Simulation summary

low-density a-InGaZnO4 (ρ = 5.24 g/cm³), O atom (bonded to 2 In and 1 Zn; 3.81 Å from the defect) at an O vacancy holding one H (charge -1; as H on metal; the missing O was bonded to 2 In, 1 Ga and 1 Zn; nearest metals Zn at 1.8 Å, Ga at 1.9 Å, In at 2.0 Å, In at 2.6 Å and In at 3.8 Å) | DFT-r2SCAN (remark: such values missed their lab check; a learned potential made the glass; it may ionize in a larger cell; metals trap two of the electrons, and in HSE06 such forms are almost never as stable as charge +1) | nuclear quadrupole coupling constant C_Q of ¹⁷O 5.02 MHz | asymmetry parameter of the nuclear quadrupole interaction 0.88